DFT results

Compound	System	Theory	Remark	EB(O 1s) − ⟨EB(O 1s, defect-free film)⟩ [eV]
amorphous InGaZnO_x (In/Ga/Zn molar ratio 1/3/2)	O atom (neighbours Ga at 1.81 Å (which has 4 O), Zn at 1.93 Å (4 O), Zn at 1.95 Å (4 O); 2.73 Å from the defect) at an O vacancy with one H 3.6 Å away (charge -1; as H on metal; the missing O was bonded to 1 Ga and 3 Zn; the metals nearest to the vacant site are Zn at 1.2 Å, Ga at 1.6 Å, Zn at 2.4 Å, Ga at 3.0 Å and Ga at 3.5 Å)	LAK ΔSCF on r2SCAN geometries	not checked against measurements; a learned potential made the glass; metals trap two of the electrons, and in HSE06 such forms are almost never as stable as charge +1; without the cell's charged background, about 0.2 eV higher per unit of positive charge	-0.76